Calculated properties

crystal, space group, method, remark, "E_mix (ref. InSb and AlSb, both Cmcm) [meV per atom]"
ordered Al₀.₅In₀.₅Sb, "Amm2, orthorhombic", DFT-HSE06, doubtful: it includes the strain energy of another functional's geometry, 28.98